Crystal, Space group, Theory, Result
orthorhombic Cu2HgSnS4, Pmn2_1, r2SCAN meta-GGA, "average phonon wavenumber 179 cm⁻¹; Debye temperature θD from the average phonon frequency 343 K; widest phononic band gap 74 cm⁻¹; zero-point vibrational energy 33.2 meV per atom; constant-volume specific heat (Cv, 298 K) 0.321 J/g·K"
rhombohedral AlSiTe, R-3m, r2SCAN+rVV10, Al phonon band center 286 cm⁻¹; Si phonon band center 306 cm⁻¹; Te phonon band center 107 cm⁻¹
tetragonal CaPtAs, I4_1md, r2SCAN meta-GGA, Ca phonon band center 150 cm⁻¹; Pt phonon band center 91 cm⁻¹; As phonon band center 168 cm⁻¹
sarcopside-type Ni3(PO4)2, P21/c, r2SCAN+U, Ni phonon band center 216 cm⁻¹; P phonon band center 636 cm⁻¹; O phonon band center 529 cm⁻¹
defect chalcopyrite manganese thiogallate, -, r2SCAN meta-GGA, Mn phonon band center 163 cm⁻¹; Ga phonon band center 181 cm⁻¹; S phonon band center 259 cm⁻¹
trigonal YAgTe2, P3m1, r2SCAN+rVV10, Ag phonon band center 76 cm⁻¹; Y phonon band center 122 cm⁻¹; Te phonon band center 103 cm⁻¹
tetragonal Zr2Cd, I4/mmm, r2SCAN meta-GGA, Zr phonon band center 139 cm⁻¹; Cd phonon band center 99 cm⁻¹
BaRhF5, P212121, r2SCAN meta-GGA, Ba phonon band center 92 cm⁻¹; Rh phonon band center 258 cm⁻¹; F phonon band center 307 cm⁻¹
rhombohedral BaGdO2, R-3m, r2SCAN meta-GGA, Ba phonon band center 105 cm⁻¹; Gd phonon band center 126 cm⁻¹; O phonon band center 317 cm⁻¹
monoclinic FeP2O7, P2_1/m, r2SCAN+U, "average phonon wavenumber 468 cm⁻¹; Debye temperature θD from the average phonon frequency 898 K; widest phononic band gap 199 cm⁻¹; zero-point vibrational energy 87.0 meV per atom; constant-volume specific heat (Cv, 298 K) 0.731 J/g·K"
hexagonal DyCuCd, P-62m, r2SCAN meta-GGA, Dy phonon band center 86 cm⁻¹; Cu phonon band center 130 cm⁻¹; Cd phonon band center 104 cm⁻¹
tetragonal silicon ditelluride, I-42d, r2SCAN+rVV10, Si phonon band center 320 cm⁻¹; Te phonon band center 96 cm⁻¹
rhombohedral Eu2PI, R-3m, r2SCAN+rVV10, "average phonon wavenumber 119 cm⁻¹; Debye temperature θD from the average phonon frequency 228 K; widest phononic band gap 87 cm⁻¹; zero-point vibrational energy 22.1 meV per atom; constant-volume specific heat (Cv, 298 K) 0.208 J/g·K"
PrBi2O4Br, P4/mmm, r2SCAN meta-GGA, Pr phonon band center 143 cm⁻¹; Bi phonon band center 108 cm⁻¹; O phonon band center 375 cm⁻¹; Br phonon band center 78 cm⁻¹
CsSnSe2S, P-1, r2SCAN+rVV10, Cs phonon band center 55 cm⁻¹; Sn phonon band center 140 cm⁻¹; Se phonon band center 129 cm⁻¹; S phonon band center 220 cm⁻¹
rhombohedral RbZn2(BO3)Br2, R32, r2SCAN meta-GGA, Rb phonon band center 70 cm⁻¹; Zn phonon band center 184 cm⁻¹; B phonon band center 901 cm⁻¹; O phonon band center 510 cm⁻¹; Br phonon band center 86 cm⁻¹